Compound	Functional	d(Ir)_min at the bottom of the step [Å]	AIM atomic charge at the step's foot [e]	Hirshfeld spin moment, absolute value, at the step's foot [μB]
a single Bi adatom at a close-packed step of Ir(100)	r²SCAN+rVV10	2.79	0.64	0.00